Formula	Symmetry	System	Theory	Remark	Result
an In vacancy near the interface of Al2O3 on In-terminated InP(001)	-	1.2 Å into the InP from interface 1, the upper cation-terminated (001) face of InP against Al2O3, at a site bonded to 2 O + 2 P	r2SCAN	one site in one model; the same calculation in HSE06 missed its lab check	effective correlation energy U (negative for negative-U behavior), charge state -2 0.03 eV
monoclinic HfO2	#14	Sr_Hf-V_O complex, defect charge -2, O site with CN = 3, host d(O–Hf) = 2.04–2.14 Å	r2SCAN	such values missed their lab check	initial-state O 1s core-level shift ΔEB with respect to the perfect crystal for the atom at 2.4 Å from the defect centre -0.89 eV; initial-state O 1s core-level shift ΔEB with respect to the perfect crystal for the atom at 2.5 Å from the defect centre -1.10 eV; initial-state O 1s core-level shift ΔEB with respect to the perfect crystal for the atom at 2.6 Å from the defect centre -0.81 eV; initial-state O 1s core-level shift ΔEB with respect to the perfect crystal for the atom at 2.7 Å from the defect centre -0.69 eV; initial-state O 1s core-level shift ΔEB with respect to the perfect crystal for the atom at 2.9 Å from the defect centre -0.15 eV; O 1s binding-energy shift from the defect-free crystal in the initial-state approximation (average of 2 atoms 3.1 Å from the defect center) -0.24 eV
AlF2I adsorbed on Al-terminated NiAl(100)	-	-	r2SCAN+rVV10//rev-vdW-DF2	the same calculation in rev-vdW-DF2 missed its lab check on binding energies	harmonic free energy of adsorption at 10 Pa and 200 °C -1.84 eV; harmonic free energy of adsorption at 10 Pa and 300 °C -1.57 eV; harmonic free energy of adsorption at 10 Pa and 400 °C -1.31 eV
cubic Y2O3	-	Ge_Y-N_O complex, charge +3, spin 1/2, on the Y site with 6 O at a mean 2.28 Å, about C1 symmetry, nucleus: Y with 6 O at 2.18 to 2.42 Å, 3.3 Å from the atom with the most spin	DD-PBE0 on HSE06 geometries	-	∫(ρ↑ − ρ↓) dV over the atom's Voronoi cell 0.005 electrons